Calculated properties

Within rev-vdW-DF2//r2SCAN+rVV10, the reaction O-H* + Ru(dmbd)(CO)3 → O-Ru(CO)3(dmbd·H)* (Ru(dmbd)(CO)3 = tricarbonyl(2,3-dimethylbutadiene)ruthenium) at a full inhibitor layer of (dimethylamino)trimethylsilane (bound by SiMe3(NMe2) + H* → SiC3H9* + C2H7N; 2.8 per nm²), less one molecule per cell, on amorphous SiO$_2$ with 4.1 OH/nm² (1.45 nm² supercell) (remark: not checked against measurements; one patch of a glass that a learned potential made; the slab has a lower form) is found to have a transition-state energy (relative to the separated reactants) of 1.62 eV, an activation barrier (from the adsorbed state) of 2.19 eV and a reaction energy (from the separated reactants to the adsorbed products) of 0.49 eV.
The reaction Hf(NMe2)4 → Hf(NMe2)3* + NMe2* (Hf(NMe2)4 = tetrakis(dimethylamido)hafnium) at a full inhibitor layer of butylphosphonic acid (bound by BuPO3H2 → PC4H10O3* + ½ H2; 5.4 per nm²) on clean W(110) (1.48 nm² supercell) was studied in rev-vdW-DF2//r2SCAN+rVV10 (remark: not checked against measurements; a structure isn't fully relaxed; a surface atom is drawn up, over an unknown barrier; from a constrained structure, not a true saddle; its electronic state is in doubt; the inhibitors move aside, over an unknown barrier), where its transition-state energy (relative to the separated reactants) equals 11.21 eV, its activation barrier (from the adsorbed state) equals 11.84 eV and its shift of the transition-state energy by the inhibitor (inhibited less uninhibited surface, each at its best site) equals 14.21 eV.